First-principles data

| compound | space group | theory | bulk elastic modulus [GPa] |
|---|---|---|---|
| YScLu$_{4}$Ta$_{2}$O$_{14}$ | C2/m | SevenNet-l3i5 (machine-learned potential) | 168 |
| Rb$_{2}$NaRhH$_{6}$ | P-3m1 | PBEsol | 13 |
| CoAl$_{2}$ | Fm-3m | r²SCAN | 127 |
| Zr2TaCN | C2 | PBEsol | 231 |
| ordered Sn$_{0.125}$Si$_{0.875}$ | R3 | r²SCAN | 81 |
| Hf$_{3}$Ag | P4/mmm | HSE12s | 107 |
| NaCaClBr$_{2}$ | Cmcm | PBEsol | 23 |
| CaMg5P4 | P-3m1 | SG4 | 63 |